HSE06 predicts that Ta2TiON4 in Cmcm, no. 63 has a mean atomic volume of 12.4 Å³ per atom.
r2SCAN gives Ni4V5NbSi2 in Imma, no. 74 a formation energy of -0.38 eV/atom.